First-principles data

O9 Pb2 V3 in Cc; r2SCAN+U; crystallographic density Dx 6.17 g/cm³; signed distance to the hull of all other phases (positive above) 5 meV per atom
CaTi2O4 in Cmcm; PBEsol; crystallographic density Dx 4.52 g/cm³; signed distance to the hull of all other phases (positive above) 25 meV per atom; density of states at the Fermi energy 0.36 per eV per atom
CsSmCdTe3 in Cmcm; HSE06+D3; crystallographic density Dx 6.05 g/cm³; signed distance to the hull of all other phases (positive above) -15 meV per atom; vs measured: density = 5.689 g/cm³ (orthorhombic, calculated from X-ray cell)
Ga14 O33 Sr12 in I-4; r2SCAN; crystallographic density Dx 4.23 g/cm³; signed distance to the hull of all other phases (positive above) 37 meV per atom; energy of cohesion 5.16 eV per atom